Calculated properties

We ran r2SCAN on ZrNbRuC [P63mc] and found that its ρ is 8.440 g/cm³, its average nearest-neighbor distance is 2.353 angstrom, its lattice parameter along the a axis is 3.148 angstrom, its lattice constant c is 13.63 angstrom and its average nearest-neighbor distance at the 12-coordinate Ru site is 2.957 angstrom. We ran SevenNet-l3i5 (machine-learned potential) on Hf3 Ni1 Ru2 [P4/mmm, No. 123] (remark: without LO-TO splitting) and found that its maximum zone-center phonon frequency (no LO-TO splitting) is 180 cm-1. We ran HSE06 on Ba2 O3 Sc1 [Immm, No. 71] (+1.5% uniaxial strain along [001]) and found that its lowest optical phonon frequency at Γ (imaginary shown as negative) is 79.46 cm-1. We ran LDA on Al3 N1 P2 [Imm2, No. 44] and found that its formation energy is -0.81 eV/atom.